Computed values

the aqueous equilibrium [Co(H2O)6]²⁺ + C2H3O2⁻ ⇌ [Co(C2H3O2)(H2O)5]⁺ + H2O, ligand, in any protonation state: acetate | r²SCAN-D4/SMD//B3LYP-D4 with 12 explicit outer waters (remark: the same calculation in ωB97M-V/SMD missed its lab check; the method's mean absolute error on like measurements is 1.9 log units) | log10 of the stability constant at 25 °C: 2.8
interstitial O at the 180° domain wall on (010) in polar orthorhombic (Pca21) HfO2, tetragonal mode in phase across the wall, in-register polar layers, -2 charge state, defect position (0, 0, 0.5) in nonpolar parent cell units, one defect every 53 Å² of wall, non-crossing wall motion (O within its cation tetrahedron) | LDA on r²SCAN+rVV10 geometries (remark: not checked against measurements; the defect partly reverses its neighbours; the defect changes its form as the wall passes; a layer can be half reversed, so the wall's places are only nominal; the extra O can hold its layer partly reversed; the wall slides freely from some places; uncorrected for its images' field, which can attract the wall) | maximum cumulative energy rise as the domain wall passes the defect, easier direction: 0.529 eV | overall barrier to wall passage through the defect, higher-barrier direction: 0.530 eV
bare InP(001)(2×4) mixed-dimer surface, neutral Te atom on P's site, lateral cell area of 2.77 nm² | r²SCAN+rVV10 | mean bond distance from Te in the top atomic layer to neighbouring host atoms: 2.90 Å | mean distance from Te in the third atomic layer to its bonded host neighbours: 2.94 Å | mean length of the Te atom's bonds to the host (in the fifth atomic layer): 2.88 Å | mean length of the Te atom's bonds to the host (in the seventh atomic layer): 2.86 Å
free-standing (100)-oriented anatase TiO₂ film (I41/amd, 8 cation layers thick), (2×1) surface cell of 72 Å², 2 NH₃ adsorbed per side | r²SCAN+rVV10 (remark: the same calculation in HSE06 missed its lab check; sensitive to the arrangement of H; the k-mesh can miss a band edge) | depth of the bulk valence band maximum below the average of the two surface vacuum levels: 6.16 eV
IrAl [Pm-3m], free-standing 0.64 nm thick (110) film, 3 atomic layers, with 7.9 Cl atoms/nm² adsorbed in an ordered layer on the top face | PBEsol on rescaled r²SCAN geometries | Fermi-level DOS normalized per conductor atom: 0.503 states/(eV atom)
reaction O2* → 2 O* on Al-terminated RuAl(100) precovered with 16.7 O per nm², lateral cell area: 1.07 nm² | r²SCAN+rVV10//rev-vdW-DF2 (remark: the same calculation in rev-vdW-DF2 missed its lab check on clean surfaces' barriers; the layer has a lower arrangement that the search missed; the barrier may be too high, as the path starts above the reactants' lowest state; the surface itself rearranges; counts from the reactant's rearranged layer; the top may be too high, as its layer is in a higher form than the reactant's; no saddle was found on the path; the clean surface's value is doubtful) | E_top − E_top(clean surface) for the proposed reaction path, both vs. gas phase: 0.53 eV
anatase TiO2 with 1 Be for Ti and 2 F for O in 16 formula units, lowest arrangement found, stress-free, space group P1, the ideal anatase cell's axes a ≤ b | LDA (remark: not checked against measurements; includes local shifts around the defects) | site-averaged Ti polar displacement δ_a: 0.004 Å | polar displacement parallel to b averaged over titanium sites: 0.009 Å | average polar displacement of Ti along c: 0.009 Å
La₂Si₂O₇ glass, reaction La-O + H2O → La-OH + H-O of one molecule with one La-O bond, single representative site, r(La–O) = 2.51 Å, 7 O on the attacked La, 1 Si + 2 La on the leaving O, angles to the bond 97°/136° | r²SCAN+rVV10 (remark: a learned potential made the glass; other bonds change too) | zero-point vibrational energy correction for the pre-reactive complex with respect to the separated molecule and glass: 0.07 eV | ZPE of the transition state minus that of the free gas and the empty glass: 0.08 eV | zero-point contribution to the energy of reaction (referenced to the isolated molecule and pristine glass): 0.10 eV
180° domain wall on the (101̄0) plane in wurtzite ZnO, zigzag IDB*, -1% biaxial strain in the c-plane | r²SCAN+rVV10 (remark: this method missed its lab check) | excess length normal to the domain wall: 7 pm
Ir atom inserted into amorphous Ta₅₀N₃₂O₁₈, starting positions at the largest voids, after relaxation, mean over sites | r2SCAN (remark: a learned potential made the glass) | Bader charge of Ir at its equilibrium site: -1.11 e | V_Bader(Ir) at the energy minimum: 23.2 Å^3 | magnetic moment on Ir at its relaxed site: 0.0 Bohr magnetons | nearest-neighbor distance of Ir in the relaxed structure: 2.29 Å
amorphous Ru80C20, melt-quenched | r²SCAN on PBEsol geometries (remark: not fully relaxed; a learned potential made the glass) | g(E_F): 0.83 states/(eV atom)
pair of neutral Cl and Y atoms in vacuum, lowest electronic state found, head-on collision, vs. center-of-mass energy | scalar-relativistic r²SCAN (remark: not checked against measurements) | minimum approach distance at an energy of 1 eV: 1.767 Å | minimum approach distance at an energy of 3 eV: 1.706 Å | minimum approach distance at an energy of 10 eV: 1.563 Å | minimum approach distance at an energy of 30 eV: 1.349 Å | minimum approach distance at an energy of 100 eV: 1.055 Å | minimum approach distance at an energy of 300 eV: 0.794 Å
Ag [#225], coherent (111) twin boundary, ε_∥ = +2% (biaxial, in-plane, tension positive) | RPBE on r²SCAN geometries (remark: not checked against measurements) | planar fault energy: 8.2 mJ/m²
L12 TaIr₃ [#221], r2SCAN-optimized geometry | LAK + Boltzmann transport with a constant relaxation time (remark: the same calculation in r2SCAN missed its lab check on Hall coefficients for a constant mean free path) | ordinary R_H at 295 K (low-field limit, negative if electron-like): 3.39 ×10⁻¹⁰ m³/C
hydroxylated α-Al₂O₃(0001) with a bridging OH density of 15.3 nm⁻², band of the O-H stretch of OH bonded to two Al (the higher in wavenumber of 2 such; 2 modes per cell) at the reacting site before the step O-H* + Hf(MeCp)2Me(OMe) → O-Hf(MeCp)2(OMe)* + CH4, A_cell = 1.4 nm² | r²SCAN+rVV10 (remark: not checked against measurements) | IR band intensity per simulation cell (electric field along the surface normal): 25 km/mol
lone gold adatom on suspended monolayer 1H-WSe₂ with a tungsten monovacancy | r²SCAN+rVV10 (remark: not checked against measurements; from below, a trap on the path costs more to leave; leaving the opening costs more) | activation energy for passing through the sheet from above, starting from the landing site: 0.01 eV | energy barrier for penetration through the sheet from below, measured from the landing site: 0.01 eV
reaction H2* → 2 H* on Al/Sc-terminated Al3Sc(111) precovered with 10.3 H per nm², lateral cell area: 1.16 nm² | harmonic transition-state theory on rev-vdW-DF2 (remark: this method missed its lab check on clean surfaces' barriers) | log₁₀ of the forward rate constant k_f (s⁻¹) at 200 °C: 5.8 | log₁₀ of the forward rate constant k_f (s⁻¹) at 300 °C: 6.9 | log₁₀ of the forward rate constant k_f (s⁻¹) at 400 °C: 7.7 | 300 °C reverse rate constant per site at unit coverages, log10(k/s⁻¹): 6.2 | common logarithm of the reaction probability per surface collision from the gas phase at 300 °C, layer blocking not included: -6.9
rutile TiO₂ with 2 Al_Ti and 1 V_O per 16-f.u. cell, lowest arrangement found, (110) film at -2% biaxial strain, space group Fmm2 | r²SCAN+rVV10 (remark: not checked against measurements; the rutile cell can't hold a distortion that may lower it; for one orientation of the dopants) | effective coordination number (ECN) of titanium: 5.5 | max. Ti displacement from ideal site: 0.42 Å | max. O displacement from ideal site: 0.19 Å
amorphous In-Ga-Zn-O (In:Ga:Zn = 4:1:1), O atom (bonded to 4 In at 2.17 to 2.31 Å), pristine, quenched model 2 | LAK on r²SCAN geometries (remark: such values missed their lab check; a learned potential made the glass) | ¹⁷O quadrupolar coupling constant C_Q: -1.96 MHz
carbon-doped oxide (SiCOH) with two CH3 for every three Si (amorphous Si₂₇C₁₈O₄₅H₅₄ model), reaction Si-CH3 + H2O → Si-OH + CH4 of one molecule with one Si-CH3 bond, one bond chosen for a low TS, 1.83 Å long, coordination 3 O + 1 C at the attacked Si and 3 H + 1 Si at the leaving C, angles to the bond at that C 110°, 111°, 113° | rev-vdW-DF2 on r²SCAN+rVV10 geometries (remark: the same calculation in r2SCAN+rVV10 missed its lab check on reaction energies; the glass is a bond-switching model) | final-state energy relative to the free reactant molecule and pristine glass (by-product in the gas phase, negative if exoergic): -1.20 eV
adsorbate-free hexagonal La₂O₃(0001) surface, reaction La(hfac)2* + Hhfac(g) → La(hfac)3* + H* (on O) at a top La atom (originally bonded to 6 O), A = 1.20 nm² per surface cell | HSE06-D3(BJ)//r²SCAN+rVV10 (remark: not checked against measurements; a state may be metastable; crowded by its periodic images) | reaction energy of ligand uptake: -2.11 eV
β-phase Ga₂O₃ (C2/m) at a doping level of 3.2×10²¹ cm⁻³ (Hf substituting for 8.33% of the Ga atoms), ordered neutral dopants, site CN = 6 (O neighbors), undoped-host lattice (r2SCAN), w/o SOC | TASK on r²SCAN geometries (remark: not checked against measurements) | mean E − E_VBM of the Hf d level in the CB: 6.94 eV | minimum energy E_min of the Hf d-derived band in the CB (vs. VBM): 6.50 eV | E_top − E_VBM for the Hf d level in the conduction band: 7.53 eV | electron occupancy of the resonant Hf d level in the CB: 0.0 % | dopant (Hf) contribution to the Hf d level within the conduction band (CB): 61 %
reaction (Cp)* → CHCHCHCHCH* on Rh(111) precovered with 9.9 O per nm², lateral cell area: 1.01 nm² | optB88-vdW//rev-vdW-DF2 (remark: not checked against measurements; the layer rearranges into a higher form than its reference, and a lower one may exist; the search may have missed a lower arrangement of the layer) | Δ_rE for separately adsorbed species: 1.56 eV
amorphous In-Ga-Zn-O (In:Ga:Zn = 2:1:2), O atom (neighbours Ga at 1.85 Å (which has 4 O), Ga at 1.87 Å (4 O), Zn at 2.09 Å (3 O); 3.16 Å from the defect) at an O vacancy (charge 0; the missing O was bonded to 1 In, 1 Ga and 2 Zn; nearest metals Zn at 1.6 Å, Ga at 1.8 Å, Zn at 1.8 Å, In at 2.9 Å and Zn at 3.4 Å) | LAK on r²SCAN geometries (remark: such values missed their lab check; a learned potential made the glass) | ¹⁷O quadrupolar coupling constant C_Q: 4.85 MHz | EFG asymmetry parameter η: 0.19
ZrO₂ (polar orthorhombic Pca2₁) doped with Sb on 12.5% of the cation sublattice and charge-balanced by vacancies on 3.12% of O sites, cell and ions relaxed to zero stress, single Zr₂₈Sb₄O₆₂ SQS cell, single-domain state, 1 along the long axis, 3 along P measured from the fluorite phase | r²SCAN+rVV10 (remark: not checked against measurements) | elastic stiffness constant C44: 75 GPa | elastic stiffness constant C55: 48 GPa | elastic stiffness constant C66: 93 GPa
H_O (one H on an O site) in amorphous In-Ga-Zn oxide with In:Ga:Zn = 1:3:6, charge state 0, H–Zn bonds 1.59 and 1.73 Å, H–Ga bond 2.13 Å, shortest H–O distance 2.43 Å | r2SCAN (remark: a learned potential made the glass) | net Bader charge of H: -0.40 e
Σ3(221̄)/(001)[11̄0] asymmetric tilt GB in diamond cubic C | HSE06 (remark: not checked against measurements; a lower structure may exist; may not be converged) | separation energy: 7.86 J m-2
gas-phase reaction AsH → As + H | PBE0-D3(BJ) | bond dissociation enthalpy (BDE) at 298 K: 269.6 kJ mol⁻¹ | molar reaction entropy Δ_rS_m at 298 K and 1 bar: 81 J/(mol K)
an extra Cl atom in amorphous Ti42Si8N50, in one cell, at the most stable site, with nearby atoms Si 2.16, Ti 2.55, Ti 3.09 Å away, without zero-point energy | PBEsol on rescaled r²SCAN geometries (remark: not checked against measurements; the glass itself settled at a site, which makes this unsure; a site's energy may be too low, if the glass itself settled; a most stable site has a host atom moved to another place, and a lower one may have been missed; a learned potential made the glass) | ΔE_sol per atom from Cl₂(g) at the lowest-energy site: -2.15 eV
gas-phase reaction BiMe2(tBu) → BiMe2 + tBu | a collision-limit estimate on ωB97M(2)//PBE0-D3(BJ) (remark: not checked against measurements) | upper bound on log10(k∞/s⁻¹) at 200 °C: -1.3 | upper bound on log10(k∞/s⁻¹) at 300 °C: 2.3 | upper bound on log10(k∞/s⁻¹) at 400 °C: 4.9
VO₂ → VO + O (gas phase) | r²SCAN-D4//ωB97X-D3(BJ) (remark: not checked against measurements) | D_0: 5.80 eV
reaction HCl* → Cl* + H* on Ni/Si-terminated NiSi(010) (axes b < a < c) | rev-vdW-DF2 | r(Cl···H) of the scissile bond in the transition structure: 1.50 Å | magnitude of the TS imaginary frequency with the slab atoms held fixed: 567 cm⁻¹ | net Bader charge on the adsorbate in the activated complex: -0.25 e | zero-point energy correction to the forward activation energy: -0.08 eV